- amorphous Nb0.9Si0.1O2.45 on monolayer MoS2: DFT (r2SCAN) (remark: a learned potential made the glass; this method failed its lab check) density of the insulating layer 3.742 g/cm^3, gate dielectric optical permittivity ε_opt 3.997
- amorphous Ti0.9Sm0.1O1.19N0.51 on monolayer MoS2: DFT (r2SCAN) (remark: a learned potential made the glass; this method failed its lab check) density of the insulating layer 4.053 g/cm^3, gate dielectric optical permittivity ε_opt 5.951
- amorphous Al0.8Ta0.2O1.7 on Ge: DFT (r2SCAN) (remark: a learned potential made the glass; this method failed its lab check) density of the insulating layer 4.182 g/cm^3, gate dielectric optical permittivity ε_opt 2.951
- 4H-SiC covered by amorphous NbYO₄: DFT (r2SCAN) (remark: a learned potential made the glass) density of the insulating layer 4.746 g/cm^3, gate dielectric optical permittivity ε_opt 4.052